First-principles data

PBEsol gives Ti₄S₃O₃ (C2) a Poisson's ratio (Voigt–Reuss–Hill average) of 0.292, a longitudinal sound velocity vl (polycrystalline) of 6.669 km/s, an aggregate shear-wave velocity VS of 3.615 km/s and a θD from the mean sound velocity of 499.2 K.
rVV10 predicts that Ni₅PTe₂ (I4/mmm) has a mean atomic volume of 16.9 Å³ per atom.
PET-MAD-S 1.6 (machine-learned potential) gives TiCu₂Ga (P4/mmm) a heat of formation of -0.17 eV/atom.
PBEsol gives CaPb2SnTe4 (P2/m) (remark: without LO-TO splitting) a highest phonon wavenumber at q = 0 (without LO–TO splitting) of 170 cm^-1.
HSE06 predicts that Sr₂AlVO₆ (Fm-3m) has a calculated minimum direct band gap of 2.704 eV.
PBEsol gives Sr₂PtAl (R3m) (uniaxially strained by +1% along [11-20]) a mean atomic volume of 32.9 Å³ per atom.
rVV10 predicts that Se2S (C2) (+1% biaxial strain in the (010) plane) (remark: doubtful: it relaxed to a cell whose proportions differ from the given one's by over 8%; without LO-TO splitting) has a highest phonon wavenumber at q = 0 (without LO–TO splitting) of 282 cm^-1.
PBEsol gives CuHg₂AlTe₄ (I-4) a wavenumber of the lowest-lying optical phonon at the Brillouin zone centre (negative if imaginary) of 28.81 cm^-1 and a basal-plane (⊥ c) lattice thermal conductivity at room temperature of 1.827 W/(m K).
PBEsol gives YAlCO (R-3m) a hole eff. mass (directional harmonic avg.) of 0.403 m_e, a G_Hill of 108.2 GPa, a VRH-averaged elastic modulus E of 265.6 GPa, an elastic constant C11 of 311.0 GPa and an elastic constant C12 of 76.96 GPa.
PBEsol gives Mg₅PdGa (P4/mmm) a bulk modulus of 54 GPa.
PET-OMat-S (machine-learned potential) gives CdAl₂Te₂Se₂ (C2) a mean atomic volume of 30.3 Å³ per atom.
HSEsol+SOC gives BaYPt2 (P4/mmm) a mean atomic volume of 23.6 Å³ per atom.
LDA predicts that IrCuZnAl (I-4m2) has a density of states within about 0.2 eV of the Fermi energy of 0.298 states/eV per atom and a Fermi-surface average of vF of 7.467 10⁵ m/s.
r2SCAN+rVV10 gives NiC₂N₂Se₂ (C2/m) a mean nearest-neighbor distance dNN(Se) of 1.797 Å.
PBEsol gives NaLi2AgSr2S4 (Cm) a longitudinal sound velocity vl (polycrystalline) of 4.884 km/s, an aggregate shear-wave velocity VS of 2.740 km/s and a θD from the mean sound velocity of 327.1 K.
r2SCAN predicts that FeCoTe₂ (P-3m1) has a density of 8.937 g/cm3, a mean nearest-neighbor separation of 2.591 Å, an average distance from Co to its 8 nearest neighbors of 2.621 Å and an average distance from Fe to its 8 nearest neighbors of 2.608 Å.